DFT results

## BaTa3Zn5 (P6mm)
r²SCAN results
heat of formation: -0.04 eV atom⁻¹

## InHfSbS5 (P3m1)
r²SCAN+rVV10 results
heat of formation: -0.92 eV atom⁻¹